[HSE06 on r2SCAN+rVV10 geometries] cubic zinc-blende AlN with 12.5% of the cations substituted by Ca and 12.5% by Si, fully relaxed Al36Ca6Si6N48 supercell, one special quasi-random structure (remark: not checked against measurements): ΔE relative to wurtzite = 31.3 meV per formula unit
[ωB97M-V/SMD//B3LYP-D4] the aqueous cleavage of the B-N bond of B(OH)2-NHB(NH2)2 (a cluster model of boron nitride) by water, 3 further explicit waters, in pure water, associative path (remark: this method missed its lab check): G_rel of the reactant complex (RC) at 25 °C, with the infinitely separated reactants set to zero = 21.5 kJ/mol, relative free energy ΔG of the adduct IM1 at 25 °C (separated reactants taken as zero) = 61.4 kJ/mol, free energy at 25 °C of the second activated complex (3 hydrogen transfers) relative to the sum of the individual reactant free energies = 90.8 kJ/mol, G(INT2, adduct) − G(separated reactants) at 25 °C = 11.9 kJ/mol, ΔG(separated reactants → B-N cleavage TS3) at 25 °C = 22.9 kJ/mol, ΔG_PC relative to isolated reactants (T = 25 °C) = -7.6 kJ/mol